Relaxed structures from a DFT study of CH3NH2 adsorbed on Al-terminated Ni2Al3(10-11)

They can include metastable forms and reference structures, such as a clean host or a free molecule. Learned potentials proposed many of the starting structures, and made any amorphous part.

A slab (Al60CH5NNi30), relaxed in rev-vdW-DF2 with the first 50 atoms held:
97
Lattice="11.7163 0 0 -5.5533 10.3166 0 0 0 25" pbc="T T F"
Al 5.361 1.13 6
Al 1.908 3.193 6
Al -1.546 5.256 6
Al 6.716 7.32 6
Al 3.262 9.383 6
Al 2.685 0.572 6.107
Al 8.154 1.882 6.054
Al -0.769 2.635 6.107
Al 4.7 3.946 6.054
Al 7.493 4.698 6.107
Al 1.246 6.009 6.054
Al 4.039 6.762 6.107
Al -2.208 8.072 6.054
Al 0.585 8.825 6.107
Al 6.055 10.136 6.054
Ni 9.837 0.777 7.418
Ni 6.383 2.841 7.418
Ni 2.929 4.904 7.418
Ni -0.524 6.967 7.418
Ni -3.978 9.031 7.418
Ni 7.162 0.221 7.528
Ni 3.708 2.284 7.528
Ni 0.254 4.348 7.528
Ni -3.2 6.411 7.528
Ni 5.063 8.474 7.528
Al 2.598 0.427 8.839
Al -0.856 2.49 8.839
Al 7.407 4.553 8.839
Al 3.953 6.617 8.839
Al 0.499 8.68 8.839
Al 5.391 1.179 8.892
Al 8.184 1.932 8.946
Al 1.937 3.243 8.892
Al 4.73 3.995 8.946
Al -1.517 5.306 8.892
Al 1.276 6.059 8.946
Al 6.746 7.369 8.892
Al -2.178 8.122 8.946
Al 3.292 9.433 8.892
Al 6.085 10.185 8.946
Ni 7.074 0.074 10.257
Ni 3.62 2.138 10.257
Ni 0.166 4.201 10.257
Ni -3.287 6.264 10.257
Ni 4.975 8.328 10.257
Ni 0.945 1.582 10.366
Ni 9.207 3.645 10.366
Ni 5.753 5.708 10.366
Ni 2.299 7.771 10.366
Ni -1.155 9.835 10.366
Al 4.656 3.859 11.645
Al 1.191 5.926 11.637
Al -2.253 7.984 11.636
Al 6.001 10.056 11.643
Al 2.611 0.446 11.708
Al 8.097 1.786 11.679
Al -0.845 2.508 11.714
Al 7.414 4.566 11.708
Al 3.963 6.639 11.71
Al 0.518 8.712 11.728
Al 5.411 1.228 11.762
Al 1.962 3.286 11.767
Al -1.499 5.336 11.786
Al 6.772 7.411 11.768
Al 3.327 9.475 11.753
Ni 0.847 1.399 13.188
Ni 9.098 3.463 13.187
Ni 5.636 5.537 13.185
Ni 2.179 7.583 13.19
Ni -1.266 9.64 13.188
Ni 9.863 0.877 13.292
Ni 6.464 2.906 13.292
Ni 2.993 4.983 13.271
Ni -0.481 7.039 13.272
Ni -3.935 9.122 13.268
Al 5.398 1.074 14.447
Al 4.562 3.657 14.417
Al 7.532 4.806 14.442
Al 1.081 5.713 14.406
Al -2.39 7.779 14.403
Al 3.199 9.389 14.426
Al 5.872 9.874 14.41
Al 2.749 0.642 14.46
Al -0.702 2.712 14.457
Al 1.922 3.164 14.47
Al -1.561 5.223 14.507
Al 4.068 6.849 14.466
Al 6.679 7.322 14.473
Al 0.598 8.851 14.506
Al 8.065 1.717 14.612
N 8.168 2.119 16.641
H 8.61 3.049 16.708
H 7.192 2.246 16.939
H 9.905 1.076 17.236
H 8.379 0.179 17.444
C 8.855 1.163 17.547
H 8.808 1.496 18.593

A slab (Al60CH5NNi30), relaxed in rev-vdW-DF2 with the first 50 atoms held:
97
Lattice="11.7163 0 0 -5.5533 10.3166 0 0 0 25" pbc="T T F"
Al 5.361 1.13 6
Al 1.908 3.193 6
Al -1.546 5.256 6
Al 6.716 7.32 6
Al 3.262 9.383 6
Al 2.685 0.572 6.107
Al 8.154 1.882 6.054
Al -0.769 2.635 6.107
Al 4.7 3.946 6.054
Al 7.493 4.698 6.107
Al 1.246 6.009 6.054
Al 4.039 6.762 6.107
Al -2.208 8.072 6.054
Al 0.585 8.825 6.107
Al 6.055 10.136 6.054
Ni 9.837 0.777 7.418
Ni 6.383 2.841 7.418
Ni 2.929 4.904 7.418
Ni -0.524 6.967 7.418
Ni -3.978 9.031 7.418
Ni 7.162 0.221 7.528
Ni 3.708 2.284 7.528
Ni 0.254 4.348 7.528
Ni -3.2 6.411 7.528
Ni 5.063 8.474 7.528
Al 2.598 0.427 8.839
Al -0.856 2.49 8.839
Al 7.407 4.553 8.839
Al 3.953 6.617 8.839
Al 0.499 8.68 8.839
Al 5.391 1.179 8.892
Al 8.184 1.932 8.946
Al 1.937 3.243 8.892
Al 4.73 3.995 8.946
Al -1.517 5.306 8.892
Al 1.276 6.059 8.946
Al 6.746 7.369 8.892
Al -2.178 8.122 8.946
Al 3.292 9.433 8.892
Al 6.085 10.185 8.946
Ni 7.074 0.074 10.257
Ni 3.62 2.138 10.257
Ni 0.166 4.201 10.257
Ni -3.287 6.264 10.257
Ni 4.975 8.328 10.257
Ni 0.945 1.582 10.366
Ni 9.207 3.645 10.366
Ni 5.753 5.708 10.366
Ni 2.299 7.771 10.366
Ni -1.155 9.835 10.366
Al 4.656 3.861 11.644
Al 1.19 5.927 11.636
Al -2.254 7.984 11.637
Al 5.999 10.056 11.645
Al 2.612 0.446 11.71
Al 8.097 1.786 11.679
Al -0.848 2.502 11.708
Al 7.418 4.572 11.715
Al 3.964 6.637 11.708
Al 0.518 8.712 11.728
Al 5.411 1.23 11.753
Al 1.961 3.285 11.768
Al -1.499 5.336 11.787
Al 6.771 7.412 11.767
Al 3.325 9.472 11.762
Ni 0.85 1.397 13.186
Ni 9.098 3.462 13.187
Ni 5.639 5.536 13.188
Ni 2.181 7.58 13.188
Ni -1.264 9.64 13.19
Ni 9.858 0.879 13.293
Ni 6.458 2.91 13.291
Ni 2.99 4.985 13.268
Ni -0.482 7.041 13.274
Ni -3.939 9.124 13.27
Al 5.395 1.078 14.426
Al -0.692 2.722 14.441
Al 4.558 3.662 14.411
Al 1.074 5.706 14.402
Al -2.389 7.788 14.407
Al 3.197 9.388 14.447
Al 5.866 9.876 14.417
Al 2.747 0.636 14.466
Al 1.928 3.16 14.473
Al 7.527 4.79 14.461
Al -1.572 5.229 14.507
Al 4.071 6.85 14.46
Al 6.685 7.317 14.47
Al 0.604 8.851 14.506
Al 8.049 1.723 14.611
N 8.357 2.003 16.639
H 8.942 2.851 16.709
H 8.957 1.219 16.93
H 6.583 2.975 17.238
H 6.581 1.206 17.454
C 7.19 2.115 17.55
H 7.506 2.246 18.594

A slab (Al60CH5NNi30), relaxed in rev-vdW-DF2 with the first 50 atoms held:
97
Lattice="11.7163 0 0 -5.5533 10.3166 0 0 0 25" pbc="T T F"
Al 5.361 1.13 6
Al 1.908 3.193 6
Al -1.546 5.256 6
Al 6.716 7.32 6
Al 3.262 9.383 6
Al 2.685 0.572 6.107
Al 8.154 1.882 6.054
Al -0.769 2.635 6.107
Al 4.7 3.946 6.054
Al 7.493 4.698 6.107
Al 1.246 6.009 6.054
Al 4.039 6.762 6.107
Al -2.208 8.072 6.054
Al 0.585 8.825 6.107
Al 6.055 10.136 6.054
Ni 9.837 0.777 7.418
Ni 6.383 2.841 7.418
Ni 2.929 4.904 7.418
Ni -0.524 6.967 7.418
Ni -3.978 9.031 7.418
Ni 7.162 0.221 7.528
Ni 3.708 2.284 7.528
Ni 0.254 4.348 7.528
Ni -3.2 6.411 7.528
Ni 5.063 8.474 7.528
Al 2.598 0.427 8.839
Al -0.856 2.49 8.839
Al 7.407 4.553 8.839
Al 3.953 6.617 8.839
Al 0.499 8.68 8.839
Al 5.391 1.179 8.892
Al 8.184 1.932 8.946
Al 1.937 3.243 8.892
Al 4.73 3.995 8.946
Al -1.517 5.306 8.892
Al 1.276 6.059 8.946
Al 6.746 7.369 8.892
Al -2.178 8.122 8.946
Al 3.292 9.433 8.892
Al 6.085 10.185 8.946
Ni 7.074 0.074 10.257
Ni 3.62 2.138 10.257
Ni 0.166 4.201 10.257
Ni -3.287 6.264 10.257
Ni 4.975 8.328 10.257
Ni 0.945 1.582 10.366
Ni 9.207 3.645 10.366
Ni 5.753 5.708 10.366
Ni 2.299 7.771 10.366
Ni -1.155 9.835 10.366
Al 8.098 1.802 11.645
Al 1.202 5.924 11.644
Al -2.264 7.991 11.636
Al 6.008 10.047 11.637
Al 2.617 0.459 11.728
Al -0.841 2.51 11.71
Al 4.643 3.85 11.679
Al 7.414 4.565 11.707
Al 3.964 6.636 11.715
Al 0.509 8.701 11.708
Al 5.424 1.219 11.763
Al 1.957 3.293 11.753
Al -1.493 5.349 11.768
Al 6.764 7.399 11.787
Al 3.318 9.475 11.767
Ni 0.835 1.387 13.189
Ni 9.112 3.46 13.186
Ni 5.645 5.525 13.186
Ni 2.185 7.6 13.187
Ni -1.273 9.644 13.189
Ni 9.877 0.871 13.27
Ni 6.404 2.943 13.293
Ni 3.005 4.973 13.291
Ni -0.464 7.048 13.268
Ni -3.936 9.104 13.274
Al 5.296 1.135 14.447
Al 7.965 1.623 14.417
Al 1.941 3.141 14.426
Al 7.571 4.786 14.44
Al 1.105 5.726 14.412
Al -2.381 7.769 14.402
Al 5.873 9.852 14.407
Al 2.703 0.598 14.505
Al -0.707 2.699 14.466
Al -1.525 5.223 14.473
Al 4.072 6.853 14.462
Al 6.689 7.293 14.507
Al 0.617 8.914 14.46
Al 3.231 9.381 14.47
Al 4.596 3.786 14.611
N 4.905 4.076 16.638
H 5.46 4.944 16.705
H 5.534 3.314 16.926
H 3.1 4.984 17.247
H 3.163 3.215 17.462
C 3.739 4.145 17.555
H 4.055 4.287 18.598

A slab (Al60CH5NNi30), relaxed in rev-vdW-DF2 with the first 50 atoms held:
97
Lattice="11.7163 0 0 -5.5533 10.3166 0 0 0 25" pbc="T T F"
Al 5.361 1.13 6
Al 1.908 3.193 6
Al -1.546 5.256 6
Al 6.716 7.32 6
Al 3.262 9.383 6
Al 2.685 0.572 6.107
Al 8.154 1.882 6.054
Al -0.769 2.635 6.107
Al 4.7 3.946 6.054
Al 7.493 4.698 6.107
Al 1.246 6.009 6.054
Al 4.039 6.762 6.107
Al -2.208 8.072 6.054
Al 0.585 8.825 6.107
Al 6.055 10.136 6.054
Ni 9.837 0.777 7.418
Ni 6.383 2.841 7.418
Ni 2.929 4.904 7.418
Ni -0.524 6.967 7.418
Ni -3.978 9.031 7.418
Ni 7.162 0.221 7.528
Ni 3.708 2.284 7.528
Ni 0.254 4.348 7.528
Ni -3.2 6.411 7.528
Ni 5.063 8.474 7.528
Al 2.598 0.427 8.839
Al -0.856 2.49 8.839
Al 7.407 4.553 8.839
Al 3.953 6.617 8.839
Al 0.499 8.68 8.839
Al 5.391 1.179 8.892
Al 8.184 1.932 8.946
Al 1.937 3.243 8.892
Al 4.73 3.995 8.946
Al -1.517 5.306 8.892
Al 1.276 6.059 8.946
Al 6.746 7.369 8.892
Al -2.178 8.122 8.946
Al 3.292 9.433 8.892
Al 6.085 10.185 8.946
Ni 7.074 0.074 10.257
Ni 3.62 2.138 10.257
Ni 0.166 4.201 10.257
Ni -3.287 6.264 10.257
Ni 4.975 8.328 10.257
Ni 0.945 1.582 10.366
Ni 9.207 3.645 10.366
Ni 5.753 5.708 10.366
Ni 2.299 7.771 10.366
Ni -1.155 9.835 10.366
Al 8.111 1.798 11.633
Al 4.656 3.859 11.636
Al 1.199 5.925 11.647
Al -2.263 7.994 11.638
Al 6.004 10.059 11.627
Al 2.611 0.467 11.734
Al -0.839 2.52 11.734
Al 7.435 4.58 11.729
Al -1.494 5.36 11.746
Al 3.962 6.636 11.708
Al 0.511 8.699 11.711
Al 5.419 1.214 11.762
Al 1.972 3.284 11.756
Al 6.764 7.409 11.764
Al 3.313 9.467 11.781
Ni 9.883 0.852 13.249
Ni 0.807 1.391 13.228
Ni 6.419 2.915 13.244
Ni 9.102 3.434 13.239
Ni 5.648 5.518 13.189
Ni 2.18 7.575 13.228
Ni -3.925 9.094 13.245
Ni -1.275 9.654 13.196
Ni 2.982 4.991 13.254
Ni -0.47 7.052 13.255
Al 7.941 1.561 14.382
Al 1.923 3.158 14.444
Al 4.545 3.693 14.417
Al -1.582 5.252 14.422
Al 1.057 5.684 14.424
Al -2.352 7.815 14.424
Al 5.864 9.777 14.359
Al 2.677 0.599 14.511
Al 5.294 1.129 14.464
Al 7.513 4.711 14.499
Al 4.104 6.84 14.455
Al 6.751 7.256 14.47
Al 0.617 8.913 14.461
Al 3.24 9.36 14.501
Al -0.753 2.664 14.565
H 10.246 1.365 16.633
N -0.857 2.192 16.577
H 0.09 1.862 16.812
H 9.41 3.552 17.295
H -0.617 4.082 17.482
C -1.293 3.22 17.557
H -1.284 2.827 18.583
